{"compound": "ScInAl2N4", "space_group": "P3m1", "method": "DFT (LDA)", "computed maximum gap around the Fermi energy [eV]": 1.698, "computed E_gap (HOMO-LUMO) [eV]": 1.698}
{"compound": "NiNbGe2", "space_group": "No. 129", "method": "DFT-PBEsol", "D(E) averaged from about 0.2 eV below to about 0.2 eV above E_F [states/eV per atom]": 0.648, "spin polarization P close to the Fermi level [%]": -5.28, "largest local magnetic moment (spin contribution) [Bohr magnetons]": 0.237}
{"compound": "CsRbO", "space_group": "R3m", "system": "(11-20) surface, 10.3 Å film", "method": "DFT (LDA)", "conduction band minimum below the vacuum level [eV]": 1.96}
{"compound": "V5GaB2", "space_group": "No. 140", "system": "neutral B monovacancy (v_{B}), calculated in a cell of 32 atoms", "method": "SCAN+rVV10", "D(E) averaged from about 0.4 eV below to about 0.4 eV above E_F [states/eV per atom]": 0.670}
{"compound": "Y5SnSe4", "space_group": "No. 87", "system": "I replacing Se (ISe), 1 out of 12", "method": "DFT-HSE06", "substitution energy E_sub [eV]": 2.43}
{"compound": "zinc germanium arsenide", "space_group": "No. 115", "system": "In replacing Ge (InGe), 1 out of 8", "method": "HSE12", "remark": "doubtful", "D(E) averaged from about 0.4 eV below to about 0.4 eV above E_F [states/eV per atom]": 0.177}
{"compound": "Ga5N2P2As", "space_group": "No. 44", "method": "DFT-r2SCAN", "average volume per atom [Å3/atom]": 16.6}
{"compound": "(010)-oriented CaZnTeO5 surface", "space_group": "No. 15", "system": "film 9.2 angstroms in thickness", "method": "DFT-HSE06", "ionisation energy [eV]": 7.10}
{"compound": "ScPtGaAl", "space_group": "No. 36", "method": "MACE-MPA-0 (machine-learned potential)", "average volume per atom [Å3/atom]": 17.2}
{"compound": "RbAgH2Br4", "space_group": "I222", "system": "(010) surface, 4.0 Å film", "method": "DFT-HSE06", "surface energy [J/m²]": 0.05}
{"compound": "VMo2TaS8", "space_group": "P3m1", "system": "neutral S vacancy (site 6 of 8), 36-atom cell", "method": "HSE06+D3(BJ)", "remark": "doubtful", "spin polarization P close to the Fermi level [%]": -22.62, "total spin magnetic moment of the cell [Bohr magnetons]": 5.336}
{"compound": "(001)-oriented Mn2Pd6Ag surface", "space_group": "No. 12", "system": "film 7.8 angstroms in thickness", "method": "DFT-HSE06", "remark": "not the ground state", "magnetic moment per atom [μB per atom]": 1.11}
{"compound": "(10-10)-oriented Zr2V3Pt surface", "space_group": "No. 194", "system": "film 8.8 angstroms in thickness", "method": "DFT-r2SCAN", "surface energy [J/m²]": 2.42}
{"compound": "CsRbLi4Sb2", "space_group": "No. 25", "system": "neutral Sb monovacancy (VSb) (site 2 of 2), calculated in a cell of 32 atoms", "method": "HISS", "remark": "doubtful", "total spin magnetic moment of the cell [Bohr magnetons]": 1}
{"compound": "(100)-oriented Sc2In3 surface", "space_group": "No. 83", "system": "film 17.7 angstroms in thickness", "method": "PET-OMAD-S (machine-learned potential)", "surface energy [J/m²]": 1.07}
{"compound": "Zr3PdAu2Zn3", "space_group": "P-62m", "system": "(10-10) surface, 19.3 Å film", "method": "optB88-vdW", "D(E) averaged from about 0.2 eV below to about 0.2 eV above E_F [states/eV per atom]": 0.771}
{"compound": "(001)-oriented YIrSn surface", "space_group": "No. 62", "system": "film 8.0 angstroms in thickness", "method": "DFT-HSE06", "remark": "doubtful: it includes the strain energy of another functional's geometry", "surface energy [J/m²]": 1.49}
{"compound": "(001)-oriented HfFeGe surface", "space_group": "No. 129", "system": "film 12.4 angstroms in thickness", "method": "DFT-HSE06", "D(E) averaged from about 0.2 eV below to about 0.2 eV above E_F [states/eV per atom]": 0.346}
{"compound": "(11-20)-oriented CrIr2Pd surface", "space_group": "No. 166", "system": "film 4.0 angstroms in thickness", "method": "PET-OMat-S (machine-learned potential)", "surface energy [J/m²]": 2.43}
{"compound": "Ba2Sr2Pd", "space_group": "No. 123", "system": "neutral Ar in an interstitial position (Ar_{i}), calculated in a cell of 30 atoms", "method": "DFT-PBEsol", "D(E) averaged from about 0.4 eV below to about 0.4 eV above E_F [states/eV per atom]": 0.859}
{"compound": "(010)-oriented CoNi2Se4 surface", "space_group": "No. 12", "system": "film 9.0 angstroms in thickness", "method": "OFR2", "D(E) averaged from about 0.2 eV below to about 0.2 eV above E_F [states/eV per atom]": 0.556}
{"compound": "Na4Zn2FeCuF12", "space_group": "No. 8", "method": "DFT-r2SCAN", "D(E) averaged from about 0.4 eV below to about 0.4 eV above E_F [states/eV per atom]": 0.120, "spin polarization P close to the Fermi level [%]": -100, "largest local magnetic moment (spin contribution) [Bohr magnetons]": 3.930}
{"compound": "GeBi4STe6", "space_group": "No. 164", "system": "Sb replacing Bi (SbBi) (next to 6 Te), 1 out of 12", "method": "PBEsol0", "computed maximum gap around the Fermi energy [eV]": 1.263, "computed E_gap (HOMO-LUMO) [eV]": 1.263}
{"compound": "FePd2Zn", "space_group": "No. 123", "method": "DFT-HSE06", "computed E_gap [eV]": 0.00}
{"compound": "chromium monogermanide", "space_group": "No. 191", "method": "DFT-r2SCAN", "remark": "doubtful: the reference from which the result counts may be unsound", "formation energy from the elements [eV per atom]": 0.14}
{"compound": "lithium metasilicate", "space_group": "No. 36", "system": "neutral O monovacancy (VO) (4-fold site), calculated in a cell of 36 atoms", "method": "DFT-PBEsol", "computed maximum gap around the Fermi energy [eV]": 3.927, "computed E_gap (HOMO-LUMO) [eV]": 3.927}
{"compound": "HfZrTa2Si2", "system": "(100)-oriented slab, thickness of about 8 Å, with substitution of the outermost Ta by Ti", "method": "DFT-PBEsol", "work function [eV]": 4.04}
{"compound": "(100)-oriented ScCoH3 surface", "space_group": "No. 63", "system": "film 6.9 angstroms in thickness", "method": "DFT-PBEsol", "surface energy [J/m²]": 1.78}
{"compound": "PdNiF6", "space_group": "No. 148", "method": "DD-RSH-CAM", "computed maximum gap around the Fermi energy [eV]": 4.477, "computed E_gap (HOMO-LUMO) [eV]": 4.477, "largest local magnetic moment (spin contribution) [Bohr magnetons]": 1.855}
{"compound": "WMo2Ga", "space_group": "No. 131", "method": "DFT-HSE06", "bulk modulus [GPa]": 264}
{"compound": "SmPdZn", "space_group": "P-62m", "method": "DFT-HSE06", "computed E_gap [eV]": 0.00}
{"compound": "TaTi4Nb4", "space_group": "Fmm2", "method": "MS-B86bl", "remark": "doubtful: it includes the strain energy of another functional's geometry", "energy relative to the composition-weighted average of Ta5Nb4 and Ti5Nb4 in their Fmmm forms [meV per atom]": 11.25}